NiP (Cmcm, no. 63) / AM05 / density of states within about 0.2 eV of the Fermi level 0.401 states/eV per atom / mean Fermi velocity 6.450 10⁵ m/s
SrPdAuSi2 (I-4m2), +1.2% uniaxial strain along [110] / HSE06 / density of states within about 0.2 eV of the Fermi level 0.338 states/eV per atom